r2SCAN molecular dynamics predicts that the recoil ejection of SiF from the surface of F-modified Cl-Si(111) (originally one Cl on each top Si, 0.9 F/nm² in place of Cl) (individual trajectory after a 7.732 eV surface-normal kick toward the vacuum on SiF as a whole, linked to the slab by 3 Si–Si bonds, its Si located 2.07 Å below the uppermost atom, 1.15 nm² cell at 0 K) has a greatest force pulling the SiF back of 4.55 eV/Å, a rise of the SiF at the greatest force of 1.03 Å, an angle of its flight from the normal (as the SiF comes clear) of 3 degrees, a kinetic energy of its lateral motion (as the SiF comes clear) of 0.00 eV, a kinetic energy of its rotation and vibration (as the SiF comes clear) of 0.01 eV and a kinetic energy of the slab (as the SiF comes clear) of 0.69 eV.